First-principles data

V_O near the m-HfO$_2$(001)/a-SiO$_2$ interface, m-HfO$_2$, 0.8 Å from interface 2, 2×Hf coordination; DFT-HSE06 (remark: one site in one model; one charge is only metastable; a lower electronic state wasn't relaxed; this method missed its lab check); unrelaxed (vertical) level for charge -2→-1, measured up from the VBM of monoclinic HfO$_2$: 5.04 eV; ionic relaxation energy in charge state -1 after a vertical transition from charge state -2: 0.88 eV; configuration-coordinate difference ΔQ between the -1 and -2 charge states: 3.9 amu^½ Å